First-principles data

r2SCAN meta-GGA run on interstitial H near the interface of amorphous Al2O3 on amorphous InGaZn4O7, 2.2 Å into the amorphous InGaZn4O7 from interface 1, bonded to 1 O at charge +1, bonded to 2 Ga at charge -1 (remark: one site in one model; a metastable level in HSE06; the glass itself may hold the carrier; the same calculation in HSE06 missed its lab check) finished: ε(0/-1) − E_VBM, a-InGaZn4O7 = 0.91 eV
HISS run on V_O near the a-HfO2/a-InGaZn4O7 interface, 3.1 Å from interface 2 in a-HfO2, coordinated by 3 Hf and 1 Zn (remark: one site in one model; one charge is only metastable; the same calculation in HSE06 missed its lab check) finished: ε(+1/0) − E_VBM, a-InGaZn4O7 = 4.23 eV